First-principles data

Within CCSD(T)//ωB97X-D3(BJ), gaseous Si(OH)2(OMe)2 (name: dihydroxydimethoxysilane) (remark: not checked against measurements) is found to have a vertical IP of 10.96 eV and an adiabatic ionization energy of 9.99 eV.
Within ωB97M-V//r2SCAN+rVV10, the reaction HfCp2Me2 → Hf(C5H5)2Me* + Me* (opening one of the surface's Si-Si bonds; HfCp2Me2 = bis(cyclopentadienyl)dimethylhafnium) on Si(100)-(2×1), with one H on each dimer atom (1.18 nm² cell) (remark: not checked against measurements) is found to have a reaction energy with the products still adsorbed, referenced to the separated reactants of -0.69 eV.